DFT results

crystal & case & theory & remark & result \\
\hline
amorphous InGaZnO4 (cooled at 3 K/ps) & mean spectrum of 8 random O atoms, defect-free, quenched sample 8, 1 eV broadening, energy scale calibrated to ZnO's measured peak & LAK with a full core hole on r2SCAN geometries & such values missed their lab check; a learned potential made the glass & onset of the O K-edge absorption (where the cross-section reaches 0.25 Mb) 531.97 eV; centroid of the O K-edge absorption (over 528 to 548 eV) 538.54 eV; peak energy of the O K-edge absorption (the only peak) 534.3 eV \\
amorphous oxide of Ga and Zn in the atomic ratio 1:5 & O atom (neighbours Zn at 1.91 Å (which has 4 O), Zn at 1.99 Å (4 O), Zn at 2.02 Å (5 O), Zn at 2.03 Å (4 O); 3.3 Å from the defect) at an O vacancy (charge 0; the missing O was bonded to 2 Ga and 1 Zn; nearest metals Ga at 1.3 Å, Ga at 1.5 Å, Zn at 2.6 Å, Zn at 3.1 Å and Zn at 3.1 Å), broadening width 1 eV, energies corrected to reproduce the experimental peak in ZnO & r2SCAN with half a core hole & such values missed their lab check; a learned potential made the glass & onset of the O K-edge absorption (where the cross-section reaches 0.25 Mb) 532.27 eV; centroid of the O K-edge absorption (over 528 to 548 eV) 538.92 eV; peak energy of the O K-edge absorption (1st of 2 peaks) 535.2 eV; peak energy of the O K-edge absorption (2nd of 2 peaks) 545.5 eV \\
amorphous oxide of Ga and Zn in the atomic ratio 1:2 & O atom (neighbours Ga at 1.85 Å (which has 4 O), Ga at 1.91 Å (3 O), Zn at 1.94 Å (4 O); 3.21 Å from the defect) at an O vacancy (charge 0; the missing O was bonded to 3 Ga; nearest metals Ga at 1.4 Å, Ga at 1.7 Å, Ga at 2.4 Å, Zn at 3.4 Å and Zn at 3.7 Å), broadening width 1 eV, energies corrected to reproduce the experimental peak in ZnO & r2SCAN with half a core hole & such values missed their lab check; a learned potential made the glass; includes a lasting rearrangement of the glass & onset of the O K-edge absorption (where the cross-section reaches 0.25 Mb) 532.51 eV; centroid of the O K-edge absorption (over 528 to 548 eV) 538.96 eV; peak energy of the O K-edge absorption (the only peak) 536.3 eV \\
amorphous oxide of Ga and Zn in the atomic ratio 1:1 & O atom (neighbours Ga at 1.92 Å (which has 4 O), Zn at 2.00 Å (4 O), Zn at 2.01 Å (4 O), Zn at 2.15 Å (4 O); 3.04 Å from the defect) at an O vacancy (charge 0; the missing O was bonded to 2 Ga and 1 Zn; nearest metals Ga at 1.7 Å, Zn at 1.9 Å, Ga at 2.9 Å, Ga at 3.0 Å and Ga at 3.6 Å), broadening width 1 eV, energies corrected to reproduce the experimental peak in ZnO & r2SCAN with a full core hole & such values missed their lab check; a learned potential made the glass; includes a lasting rearrangement of the glass & onset of the O K-edge absorption (where the cross-section reaches 0.25 Mb) 532.51 eV; centroid of the O K-edge absorption (over 528 to 548 eV) 538.43 eV; peak energy of the O K-edge absorption (1st of 3 peaks) 533.7 eV; peak energy of the O K-edge absorption (2nd of 3 peaks) 535.1 eV; peak energy of the O K-edge absorption (3rd of 3 peaks) 545.9 eV \\
amorphous In-Ga-Zn oxide (In:Ga:Zn = 1:4:1) & O atom (neighbours Ga at 1.82 Å (which has 4 O), Ga at 1.98 Å (5 O), In at 2.22 Å (5 O)), defect-free, quenched sample 7, 1 eV broadening, energy scale calibrated to ZnO's measured peak & r2SCAN with a full core hole & such values missed their lab check; a learned potential made the glass & onset of the O K-edge absorption (where the cross-section reaches 0.25 Mb) 532.01 eV; centroid of the O K-edge absorption (over 528 to 548 eV) 538.67 eV; peak energy of the O K-edge absorption (1st of 3 peaks) 533.6 eV; peak energy of the O K-edge absorption (2nd of 3 peaks) 538.5 eV; peak energy of the O K-edge absorption (3rd of 3 peaks) 545.2 eV \\
amorphous In-Zn oxide (In:Zn = 2:1) & mean spectrum of 8 random O atoms, defect-free, quenched sample 8, 1 eV broadening, energy scale calibrated to ZnO's measured peak & r2SCAN with a full core hole & such values missed their lab check; a learned potential made the glass & onset of the O K-edge absorption (where the cross-section reaches 0.25 Mb) 531.59 eV; centroid of the O K-edge absorption (over 528 to 548 eV) 538.34 eV; peak energy of the O K-edge absorption (1st of 2 peaks) 533.4 eV; peak energy of the O K-edge absorption (2nd of 2 peaks) 536.8 eV \\
amorphous oxide of In and Ga in the atomic ratio 2:1 & O atom (neighbours In at 2.09 Å (which has 6 O), In at 2.17 Å (6 O), In at 2.22 Å (6 O)), no defects, quench #8, broadening = 1 eV, energy calibrated to expt. ZnO peak & LAK with a full core hole on r2SCAN geometries & such values missed their lab check; a learned potential made the glass & onset of the O K-edge absorption (where the cross-section reaches 0.25 Mb) 530.49 eV; centroid of the O K-edge absorption (over 528 to 548 eV) 538.10 eV; peak energy of the O K-edge absorption (1st of 3 peaks) 532.1 eV; peak energy of the O K-edge absorption (2nd of 3 peaks) 537.0 eV; peak energy of the O K-edge absorption (3rd of 3 peaks) 544.2 eV \\